With PET-MAD-S 1.6+D3(BJ) (machine-learned potential), we obtain for Cd$_{4}$Hg$_{2}$S$_{5}$Te (No. 156) an atomic volume of 27 Å3/atom.

Calculations on Gd$_{3}$Ir$_{6}$In$_{5}$ (No. 71) with PBE+U yield an a of 4.617 angstrom, a b of 9.604 angstrom and a lattice parameter c of 13.20 angstrom.

Calculations on cubic BaZrO$_{3}$ (+1.6% [111] uniaxial strain) with LDA yield a strain-induced change in total energy of 2.458 meV per atom and an axial stress under uniaxial loading (tensile positive) of 3.581 GPa.

With PBE, we obtain for Mg$_{2}$Hg$_{3}$Zn$_{3}$S$_{8}$ (No. 156) ((0001)-plane biaxial strain: -1%) a strain-induced change in total energy of 1.528 meV per atom and a mean in-plane stress (negative in compression) of -0.978 GPa.

Calculations on Mo$_{5}$RuAl$_{2}$ (No. 115) ((110)-plane biaxial strain: +1.6%) with PBEsol yield a strain-induced change in total energy of 9.667 meV per atom and a mean in-plane stress (negative in compression) of 6.600 GPa.

Calculations on SrEuCuO$_{4}$ (No. 107) with r2SCAN yield a magnetic moment of 0.9 μ_B/atom.

Calculations on YSc$_{2}$AlN$_{4}$ (No. 8) with PBEsol (remark: doubtful: the gap is so narrow that the bands may be inverted) yield a m$_{e}$* of 0.26 mₑ.

Calculations on Ca2TiRuO6 (I4/m) with PBEsol (remark: without LO-TO splitting) yield a maximum zone-center phonon frequency (no LO-TO splitting) of 803 cm^-1.